Within r2SCAN meta-GGA, Y2Rh2Ge (space group C2/c) is found to have a mean atomic volume of 19.8 Å3/atom. La2MgGa7 (space group No. 115) was studied in r2SCAN meta-GGA, where its mean atomic volume equals 20.8 Å3/atom. Within r2SCAN+rVV10, Rb4Ce3UTe8 (space group No. 166) is found to have a mean atomic volume of 39.6 Å3/atom. C16H19NO3S (space group No. 4) was studied in r2SCAN+rVV10, where its mean atomic volume equals 8.8 Å3/atom. Ti3Ni5P4 (space group Pm) was studied in r2SCAN meta-GGA, where its mean atomic volume equals 12.0 Å3/atom. ScIr2O6 (space group No. 162) was studied in r2SCAN meta-GGA, where its mean atomic volume equals 11.3 Å3/atom. Within r2SCAN+U, Eu2FeVO6 (space group No. 14) is found to have a mean atomic volume of 11.6 Å3/atom. Na2Au2Si (space group No. 15) was studied in r2SCAN meta-GGA, where its mean atomic volume equals 21.4 Å3/atom.